Calculated properties

According to r²SCAN+rVV10, a neutral Zn vacancy in trigonal CaZnIn (P31m, no. 157) (27-atom cell) has an electronic DOS in a window of about ±0.4 eV centered on the Fermi energy of 0.480 states/eV per atom.
According to r²SCAN+SOC, Ge at the C position (next to 4 Si) in trigonal Ta2TiSi2C5 (P3m1, no. 156) (1 in 15) has an electronic DOS in a window of about ±0.4 eV centered on the Fermi energy of 0.279 states/eV per atom.
At the PBEsol level, Ag substituting for Zn in Mg5Zn (Pmmm) (1 in 12) shows an electronic DOS in a window of about ±0.4 eV centered on the Fermi energy of 0.395 states/eV per atom.
According to r²SCAN+SOC, Ta at the Sr position in trigonal SrLaCu2As2 (P-3m1, no. 164) (1 in 4) has an electronic DOS in a window of about ±0.4 eV centered on the Fermi energy of 0.463 states/eV per atom.
At the revTPSS level, Pt at the Cu position in Heusler TiCu2Al (1 in 16) shows an electronic DOS in a window of about ±0.4 eV centered on the Fermi energy of 0.428 states/eV per atom.
At the HSEsol level, a neutral Mo vacancy (next to 8 Mo) in cubic Mo7Ni (Im-3m, no. 229) (32-atom cell) (remark: doubtful: the average over energy may be far from the value at the Fermi level itself, and can even change the other way) shows an electronic DOS in a window of about ±0.4 eV centered on the Fermi energy of 0.612 states/eV per atom.
At the PBEsol level, tetragonal Nb4ZnSi (P4/mcc, no. 124) shows an electronic DOS in a window of about ±0.4 eV centered on the Fermi energy of 0.710 states/eV per atom, a G_Hill of 104.8 GPa, an E_VRH of 265.4 GPa, an elastic modulus C11 of 299.4 GPa, an elastic modulus C12 of 135.9 GPa and an elastic modulus C13 of 129.6 GPa.
At the r²SCAN+SOC level, a neutral Sn vacancy in tetragonal Ta3Sn (P4/mmm, no. 123) (32-atom cell) shows an electronic DOS in a window of about ±0.4 eV centered on the Fermi energy of 0.672 states/eV per atom.
At the v2-sregTM level, a neutral Sn antisite on the Ti site in cubic TiMn4Sn (F-43m, no. 216) (24-atom cell) shows an electronic DOS in a window of about ±0.4 eV centered on the Fermi energy of 1.097 states/eV per atom, a spin polarization near E_F of 37.60 %, a net spin magnetization integrated over the cell of 15.29 Bohr magnetons and a largest local magnetic moment (spin contribution) of 1.094 Bohr magnetons.
At the HSE06 level, In at the Sn position in orthorhombic Ti5Ga2Sn (Fmmm, no. 69) (1 in 4) shows an electronic DOS in a window of about ±0.4 eV centered on the Fermi energy of 0.671 states/eV per atom.
According to r²SCAN+D3(BJ), a neutral interstitial H atom in monoclinic VMo2NbS8 (Cm, no. 8) (24-atom cell) has an electronic DOS in a window of about ±0.4 eV centered on the Fermi energy of 0.387 states/eV per atom.
At the r²SCAN level, a neutral Al antisite on the Ge site in trigonal CoAl6Ge2 (P31m, no. 157) (27-atom cell) shows an electronic DOS in a window of about ±0.4 eV centered on the Fermi energy of 0.236 states/eV per atom.
According to HSE06, a neutral Pt antisite on the Cu site (site 5 of 5) in orthorhombic Pt4NiCu11 (Fmmm, no. 69) (32-atom cell) has an electronic DOS in a window of about ±0.4 eV centered on the Fermi energy of 0.356 states/eV per atom.
According to TM, a neutral H interstitial in Hf4SnGe (P4/mcc) (24-atom cell) has an electronic DOS in a window of about ±0.4 eV centered on the Fermi energy of 0.426 states/eV per atom.
At the PBEsol level, a neutral C interstitial in MgLa2CoC (P4/mmm) (30-atom cell) shows an electronic DOS in a window of about ±0.4 eV centered on the Fermi energy of 0.668 states/eV per atom.
At the HSEsol level, a neutral interstitial H atom in tetragonal Sr2Zn4GeSi3 (P-4m2, no. 115) (30-atom cell) shows an electronic DOS in a window of about ±0.4 eV centered on the Fermi energy of 0.148 states/eV per atom.
At the PBEsol level, a neutral Ir self-interstitial in fcc Ir (27-atom cell) shows an electronic DOS in a window of about ±0.4 eV centered on the Fermi energy of 0.926 states/eV per atom.
At the HSEsol level, cubic Nb2F5 (Im-3m, no. 229) (remark: doubtful: the average over energy may be far from the value at the Fermi level itself, and can even change the other way) shows an electronic DOS in a window of about ±0.4 eV centered on the Fermi energy of 0.134 states/eV per atom.
At the HSE06 level, a neutral Ta vacancy in tetragonal YTaCo4B4 (P4/mmm, no. 123) (40-atom cell) shows an electronic DOS in a window of about ±0.4 eV centered on the Fermi energy of 0.303 states/eV per atom.
According to PBEsol, a neutral Ga vacancy (site 3 of 6) in Ga2NAs (Pm) (24-atom cell) has an electronic DOS in a window of about ±0.4 eV centered on the Fermi energy of 0.206 states/eV per atom.
According to r²SCAN, HfNb5Mn4Ru2 (I4mm) (far pair) has an electronic DOS in a window of about ±0.4 eV centered on the Fermi energy of 0.436 states/eV per atom and a pairwise interaction energy ΔE_int (positive = repulsive) of -0.162 eV.
According to HSE06, cubic Sr3Ta4O12 (Im-3, no. 204) (remark: doubtful) has an electronic DOS in a window of about ±0.4 eV centered on the Fermi energy of 0.141 states/eV per atom.
According to HSE06, Zr3Ir2RhAl3 (P31m) has an electronic DOS in a window of about ±0.4 eV centered on the Fermi energy of 0.449 states/eV per atom.
According to r²SCAN+SOC, hexagonal Zr6FeGa2 (P-62m, no. 189) has an electronic DOS in a window of about ±0.4 eV centered on the Fermi energy of 1.012 states/eV per atom.